DFT results

With r2SCAN meta-GGA, we obtain for orthorhombic Mg3ZnSe4 [Pmn2_1] a calculated electronic band gap of 3.0 eV.
Calculations on AgAl5S8 [F-43m] with HSE06 hybrid DFT yield a calculated electronic band gap of 2.4 eV.
Calculations on trigonal Tl4V2O7 (thallium pyrovanadate) [P-3m1] with HSE06 hybrid DFT yield a calculated electronic band gap of 3.4 eV.
Calculations on monoclinic MgZnPN3 [Cc] with r2SCAN+rVV10 yield a calculated electronic band gap of 3.7 eV.
With HSE06 hybrid DFT, we obtain for tetragonal NaZn2GaTe4 [I-42m] a calculated electronic band gap of 2.0 eV.
With HSE06 hybrid DFT, we obtain for orthorhombic CaHf5O11 [Cmcm] a calculated electronic band gap of 5.7 eV.
With HSE06 hybrid DFT, we obtain for rhombohedral TbAg3Te3 [R-3] (remark: 4f levels left out) a calculated electronic band gap of 1.7 eV.
With HSE06 hybrid DFT, we obtain for monazite-type lanthanum orthoarsenate a calculated electronic band gap of 6.3 eV.